Calculations on Cd2O3Zn (space group P-6m2, #187) with SevenNet-0 (machine-learned potential) yield an E_form of -1.08 eV per atom.
Calculations on As2In4NSb (space group Pmm2, #25) with AM05 (remark: doubtful: it includes the strain energy of another functional's geometry) yield an E_form of 0.01 eV per atom.
With PET-OMat-S (machine-learned potential), we obtain for AlC4SiW6 (space group P-6m2, #187) an E_form of 0.10 eV per atom.
Calculations on ordered InGa0.5Al0.5O3 (space group R3, #146) with SevenNet-0+D3(BJ) (machine-learned potential) yield an E_form of -2.04 eV per atom.
With PBEsol, we obtain for a nanosheet of PbSe2Sn (remark: doubtful: it includes the strain energy of another functional's geometry) an E_form of -0.38 eV per atom.
With PET-MAD-S 1.6 (machine-learned potential), we obtain for InGaAlN3 (space group Imm2) an E_form of -0.42 eV per atom.
With PBEsol, we obtain for Ca6Cl6PSb (space group P4/mmm, #123) an E_form of -1.98 eV per atom.
With PBE, we obtain for Ca3O4Ta (space group Pm-3m, #221) (remark: doubtful: it includes the strain energy of another functional's geometry) an E_form of -2.27 eV per atom.
With LDA, we obtain for Pd2Ge (space group P63/mmc) an E_form of -0.43 eV per atom.
Calculations on HfMoO8Ti2 (space group Imm2, #44) with WC (remark: doubtful: it includes the strain energy of another functional's geometry) yield an E_form of -2.97 eV per atom.
Calculations on ordered Zr0.25Ti0.75N (space group Pm-3m, #221) with PBEsol yield an E_form of -1.89 eV per atom.
Calculations on NiAuIn2 (space group P2/m) with PBEsol yield an E_form of -0.19 eV per atom.
Calculations on W3NbS4Te4 (space group P3m1) with LDA (remark: doubtful: it includes the strain energy of another functional's geometry) yield an E_form of -0.61 eV per atom.
Calculations on Hf3ZrO8 (space group C2/c) with SevenNet-l3i5 (machine-learned potential) yield an E_form of -3.45 eV per atom.
With PBEsol, we obtain for Co5CuPt2 (space group P3m1, #156) an E_form of 0.06 eV per atom.
With r²SCAN, we obtain for PbGe2SiO8 (space group Pmmm) an E_form of -1.64 eV per atom.
Calculations on NaCa4AsO3 (space group P-6m2) with r²SCAN yield an E_form of -2.07 eV per atom.
With PBEsol, we obtain for NiRuSi2Ti2 (space group R-3m, #166) an E_form of -0.42 eV per atom.
With PBE, we obtain for C4Co9In3Li2 (space group P6/mmm, #191) an E_form of 0.07 eV per atom.
Calculations on ordered Sn0.5Ge0.25Si0.25Te2 (space group P-42m, #111) with revPBE (remark: doubtful: it includes the strain energy of another functional's geometry) yield an E_form of 0.08 eV per atom.
With PBE, we obtain for Si4TiW (space group Amm2, #38) (remark: doubtful: it includes the strain energy of another functional's geometry) an E_form of -0.21 eV per atom.
With TPSS, we obtain for Mg2GeSiO6 (space group Cc) (remark: doubtful: it includes the strain energy of another functional's geometry) an E_form of -2.54 eV per atom.
Calculations on CdGeLa (space group P-6m2, #187) with PBE yield an E_form of -0.56 eV per atom.
Calculations on AgIn (space group P4mm, #99) (started as P4mm) with PBE yield an E_form of 0.02 eV per atom.
With LAK, we obtain for WVCN (space group I-4m2) (remark: doubtful: it includes the strain energy of another functional's geometry) an E_form of -0.28 eV per atom.
Calculations on Bi2PbSi (space group R3m, #160) with PET-MAD-S 1.6 (machine-learned potential) yield an E_form of 0.34 eV per atom.
Calculations on TaTi (space group P3m1, #156) with PBEsol yield an E_form of 0.16 eV per atom.
With LDA, we obtain for ordered In0.5Al1.5O3 (space group R3, #146) an E_form of -2.98 eV per atom.
With PBE, we obtain for BaMgO6SrTe (space group F-43m, #216) an E_form of -2.28 eV per atom.
Calculations on Au2NiIn (space group Pmmm) with PBEsol yield an E_form of -0.09 eV per atom.
With PBE, we obtain for CN2Nb2Zr (space group P-3m1, #164) an E_form of -1.15 eV per atom.
Calculations on GeO4Zr (space group R-3m, #166) with rSCAN yield an E_form of -2.42 eV per atom.